At the r²SCAN level, Hg$_{3}$Ca (P6$_{3}$/mmc, No. 194) shows a DOS at E$_{F}$ with SOC of 0.41 per eV per atom.
According to r²SCAN, MgZrAgSn (Pmmm) has a DOS at E$_{F}$ with SOC of 0.37 per eV per atom.
According to r²SCAN, MoNb$_{2}$Ta$_{4}$ (P$\bar{1}$, No. 2) has a DOS at E$_{F}$ with SOC of 1.11 per eV per atom.
According to r²SCAN, Au$_{2}$Y$_{6}$C (P2$_{1}$/c, No. 14) has a DOS at E$_{F}$ with SOC of 1.07 per eV per atom.